Simulation summary

Within HSE06, C at the Se site of monolayer PdSe2 in the pentagonal phase (free-standing) (remark: such sites, shapes and spins missed their lab check) is found to have a net spin moment (charge 0) of 0.0 μB, a distance from the C atom to its nearest neighbour, Se (charge 0) of 1.83 Å, a Bader charge of the C atom (charge 0) of -0.45 e, a net spin moment (charge -1) of 1 μB, a distance from the C atom to its nearest neighbour, Se (charge -1) of 1.90 Å and a Bader charge of the C atom (charge -1) of -0.51 e.